First-principles data

At the B3LYP-D4/C-PCM with 12 explicit outer waters level, [ZnI(H₂O)₅]+ in aqueous media (oct., spin mult. 1) shows a mean bond length from Zn to I of 2.829 Å, a mean bond length from Zn to water of 2.160 Å, a number of hydrogen bonds donated to the outer waters of 10 and a number of hydrogen bonds accepted from the outer waters of 5.